Simulation summary

Ta₂RuAl₃ in P6₃/mmc | MACE-MPA-0 (machine-learned potential) | bulk modulus: 182 GPa
K₂BaMo₂O₈ in R3̄m, ε_[11̄00] = +2%, uniaxial | r2SCAN meta-GGA | lowest zone-centre optic mode frequency (negative when imaginary): -32.10 cm-1 | average ε_∞: 2.924 | long-wavelength index of refraction (isotropic average): 1.710